transition-state theory on r2SCAN+rVV10 run on bare Mo(110), reaction [C6H5N]H* + SiH3(NiPr2) → [C6H5N]SiH3* + HNiPr2 (SiH3(NiPr2) = (diisopropylamino)silane) at a full inhibitor layer of aniline (bound by aniline → C6H6N* + ½ H2; 2.6 per nm²), 1.54 nm² cell, gas at 10 Pa (remark: not checked against measurements; an unconfirmed saddle; with estimated vibrations) finished: log10(net TOF / s⁻¹) at 150 °C, without competing reactions = -16.6, log10(net TOF / s⁻¹) at 250 °C, without competing reactions = -13.8, log10(net TOF / s⁻¹) at 350 °C, without competing reactions = -11.8
PBEsol ΔSCF on r2SCAN+rVV10 geometries run on bare Ru(0001) surface, C atom (in C9H15Pt; bonded to 3 C and Pt) of the adsorbed product of the step Pt(MeCp)Me3 → C9H15Pt* + H* (Pt(MeCp)Me3 dissociates at a C-H bond of the ring's methyl), coverage 0.99 per nm² (remark: not checked against measurements; the product may have lower forms) finished: core-level C 1s binding-energy shift (relative to C bonded to 3 C and Pt in gaseous Pt(MeCp)Me3, after adding the adsorbate-free surface's work function) = 0.00 eV
DFT (r2SCAN) run on 3C-Ag, rhenium on a lattice site finished: local moment of the impurity atom = 2.2 μ_B, difference in total spin moment between the defective and perfect supercells, M(defect) − M(perfect) = 2.5 μ_B
transition-state theory on ωB97M-V//r2SCAN+rVV10 run on amorphous SiO₂ film surface with an areal OH density of 4.1/nm², reaction O-H* + Hf(NEtMe)4 → O-Hf(NEtMe)3* + HNEtMe (Hf(NEtMe)4 = tetrakis(ethylmethylamido)hafnium) at a full inhibitor layer of trimethoxy(propyl)silane (bound by Si(nPr)(OMe)3 + H* → SiC5H13O2* + CH4O; 2.8 per nm²), less one molecule per cell,, 1.45 nm² cell, gas at 10 Pa (remark: not checked against measurements; one patch of a glass that a learned potential made; the slab has a lower form; with estimated vibrations) finished: Arrhenius activation energy of the gaseous product's desorption step, 250 °C = 0.81 eV, log10[k_des(product) (s⁻¹)] at 250 °C = 10.2
LAK on r2SCAN geometries run on a-InGaZnO₄ model prepared by cooling at 270 K/ps, O atom (bonded to 3 In and 1 Zn; 3.06 Å from the defect) at an O vacancy holding one H (charge -1; as H on metal; the missing O was bonded to 1 In, 1 Ga and 2 Zn; nearest metals Ga at 1.9 Å, Zn at 2.1 Å, In at 2.3 Å, Ga at 2.4 Å and Zn at 2.5 Å) (remark: such values missed their lab check; a learned potential made the glass; metals trap two of the electrons, and in HSE06 such forms are almost never as stable as charge +1) finished: ¹⁷O quadrupole coupling C_Q (eQV_zz/h) = 2.83 MHz
r2SCAN+rVV10 run on silicon (100) surface in the 2×1 reconstruction with one hydrogen atom at each end of every dimer, etch step (*Si)2(*SiH)CH + HCl(g) → (*Si)2CH2 + *SiHCl (HCl breaking the C-Si dimer bond; C in place of the reacting Si atom), 1.18 nm² cell finished: out-of-plane dipole change per cell at the transition state (relative to the surface before reaction, positive outwards) = -0.45 e Å, net charge on the reacting C atom at the transition state from Hirshfeld population analysis = -0.21 e, net charge on the reacting Si atom at the transition state from Hirshfeld population analysis = 0.22 e, net charge on the reacting Cl atom at the transition state from Hirshfeld population analysis = -0.25 e, net charge on the reacting H atom at the transition state from Hirshfeld population analysis = 0.02 e, out-of-plane dipole change per cell with the reaction products still adsorbed (relative to the surface before reaction, positive outwards) = -0.11 e Å
scalar-relativistic Hartree-Fock run on Br–Pb pair (neutral atoms, isolated), lowest electronic state found, relative to the separate atoms (remark: not checked against measurements; lacks spin-orbit coupling, which matters here) finished: interatomic potential at 1.8 Å = 8.626 eV, interatomic potential at 2 Å = 2.281 eV, interatomic potential at 2.2 Å = -0.630 eV, interatomic potential at 2.4 Å = -1.819 eV
hybrid DFT (HSE06) run on β-Si3N4 [P63/m], C on Si's site next to O on N's site, charge 0, spin 1/2, on the N site with 3 Si at a mean 1.73 Å, about Cs symmetry, nucleus: N with 1 C at 1.46 Å and 2 Si at 1.76 to 1.78 Å, 1.46 Å from the atom with the most spin, mean of 2 alike (remark: the sign means little, as η is near 1) finished: ¹⁴N NQCC = -3.57 MHz, EFG asymmetry parameter η = 0.93
B3LYP-D4/C-PCM run on TS3 structure on the B–O cleavage pathway of B(OH)₂-OB(OH)₂ (a molecular model of B₂O₃) reacting with HF in water, 3 further explicit waters, etchant at 1 mol/L, associative path; at this point: B-O breaks finished: distance between the central B and the leaving O = 1.981 angstrom, magnitude of the imaginary wavenumber = 194 1/cm
r2SCAN + Boltzmann transport with a constant mean free path run on Pd₅B₂ [No. 15], r2SCAN structure, axes b < c < a (remark: this method missed its lab check; the bands' parts of the mean Hall coefficient nearly cancel, so unequal scattering could change even its sign) finished: single-band carrier concentration at 295 K from the absolute value of the mean RH = 8.77 ×10²² cm⁻³, Hall mobility per nm of mean free path at 295 K = 0.471 cm2/V·s
B3LYP-D4/C-PCM run on the second intermediate in the aqueous cleavage of the Si-O bond of Si(OH)3-OB(OH)2 (a cluster model of borosilicate glass) by HF, 3 further explicit waters, etchant at 1 mol/L, associative path; at this point: adduct finished: distance between the central Si and the leaving O = 1.931 angstrom, new-bond length d(Si–F) = 1.692 angstrom, bond angle between the newly attached and departing groups = 180 °
one-shot HSE06 on r2SCAN+rVV10 orbitals and geometries run on a free-standing (110) film of 8 cation layers cut from polar orthorhombic (Pca21) HfO2, polar axis c, with 4 H2O taken up on each face per 36 Å² cell (remark: not checked against measurements; some molecules are loosely bound and turn easily; sensitive to the arrangement of H) finished: shift in bulk-based ionization potential from the bare-slab value (averaged over both surfaces) = 0.52 eV
r2SCAN+rVV10 run on fluorinated hexagonal wurtzite (P6_3mc) ZnO(101̄0) with 11.9 F/nm², top Zn atom (originally bonded to 4 F and 1 O) carrying 2 py (py = pyridine), 1.34 nm² cell (remark: the surface is metastable, as it has a lower form) finished: Zn Bader charge = 1.36 e, Σq_Bader over the ligands = 0.34 e, Δz(Zn), outward positive = 1.33 angstrom, shortest bond length between the Zn atom and the surface = 1.99 angstrom, number of bonds still linking the Zn atom to the surface = 3
PBE0-D3(BJ) run on gas-phase reaction GaMe2(NHiPr) → GaMe2(NH2) + propene (remark: not checked against measurements) finished: ΔH_298K for the reaction = 75.8 kJ/mol, reaction entropy at 298 K and 1 bar = 180 J/(mol K)
DFT (r2SCAN) run on polar orthorhombic (Pca21) HfO₂ with Sr on 3.12% of the cation sites and compensating vacancies on 1.56% of the O sites, stress-free, one quasi-random Hf31SrO63 cell, uniform polarization reversal with the polar and spacer layers swapping roles (remark: not checked against measurements; another path to the same state is lower) finished: polarisation switching barrier = 72.9 meV per formula unit
DFT (r2SCAN) run on corundum (Al₂O₃), substitutional carbon on the oxygen site complexed with substitutional gallium on the aluminum site, charge -2 finished: O Bader charge (one atom, 3.7 Å from the defect center) = -1.65 e, O Bader charge (one atom, 3.9 Å from the defect center) = -1.66 e, Al Bader charge (one atom, 4.2 Å from the defect center) = 2.53 e
HSE06 + Boltzmann transport with a constant mean free path run on A15 Mo3Ga [Pm-3n], r2SCAN structure (remark: the same calculation in r2SCAN missed its lab check) finished: single-band carrier concentration at 295 K from the absolute value of the mean RH = 2.80 ×10²² cm⁻³, Hall mobility per nm of mean free path at 295 K = 1.71 cm2/V·s
harmonic transition-state theory on r2SCAN+rVV10//rev-vdW-DF2 run on the reaction Al(CH3CH(CH2)CH3)Br* → Al(CH3CH(CH2)CH3)* + Br* on Al-terminated Al3Ti(110) (remark: the same calculation in rev-vdW-DF2 missed its lab check on barriers) finished: log10(kf/s⁻¹) at 200 °C = 10.4, log10(kf/s⁻¹) at 300 °C = 10.8, log10(kf/s⁻¹) at 400 °C = 11.0, log10 kb (s⁻¹ per site, unit coverages) at 300 °C = 12.4
optB88-vdW//r2SCAN+rVV10 run on bare W(110), inhibitor layer of tris(dimethylamino)(methyl)silane (bound by SiMe(NMe2)3 → SiC5H15N2* + C2H6N*), 1.48 nm² cell (remark: r2SCAN+rVV10 missed its lab check on layers' densities and losses) finished: saturation coverage θ_sat (filled until no sites remain or further molecules gain over 1.7 eV less than the first) = 1.3 molecules per nm²
r2SCAN+rVV10 run on substitutional Cu on the Te site in freestanding 2H-MoTe₂ monolayer finished: stable charge state at midgap Fermi level = 0.00 e
a collision-limit estimate on ωB97M(2)//PBE0-D3(BJ) run on gas-phase reaction [SnMe2]2 → 2 SnMe2 (remark: not checked against measurements) finished: upper limit of log10 k∞ (k∞ in s⁻¹) at 200 °C = 4.2, upper limit of log10 k∞ (k∞ in s⁻¹) at 300 °C = 6.6, upper limit of log10 k∞ (k∞ in s⁻¹) at 400 °C = 8.3
r2SCAN+rVV10//rev-vdW-DF2 run on reaction SiH₂Cl₂(a) → SiH₂Cl(a) + Cl(a) on PtSi(011), Si termination, b < a < c axis convention (remark: the same calculation in rev-vdW-DF2 missed its lab check) finished: energy barrier for the surface reaction from the adsorbed initial state = 0.42 eV, ETS − E(gas-phase reactant) = 0.01 eV
a collision-limit estimate on r2SCAN-D4//PBE0-D3(BJ) run on gas-phase reaction GeMe(NMe2)3 → Ge(NMe2)3 + Me (remark: not checked against measurements) finished: upper limit of log10 k∞ (k∞ in s⁻¹) at 200 °C = -12.1, upper limit of log10 k∞ (k∞ in s⁻¹) at 300 °C = -6.7, upper limit of log10 k∞ (k∞ in s⁻¹) at 400 °C = -3.0
r2SCAN+rVV10 run on otherwise clean GaN(10-10), band of the antisymmetric Ga-N stretch of NH bonded to three Ga (mixed with the skeletal bend at NH bonded to three Ga; one mode per cell) at the reacting site before the step H* + H* → H2(g) (at two bonded surface atoms (Ga-H and N-H)), 1.3 nm² cell finished: average bond length for the stretching mode = 1.972 angstrom, Cartesian spring constant between the bonded atoms along the internuclear axis = 7.7 eV/Å²
hybrid DFT (HSE06) run on S substituting for Se in free-standing monolayer 1T-SnSe₂ (remark: a lower bound, as the guest's own compounds aren't counted; not checked against measurements) finished: formation energy of the neutral defect (Sn-rich, S from α-S) = -0.66 eV, formation energy of the neutral defect (Se-rich, S from α-S) = -0.05 eV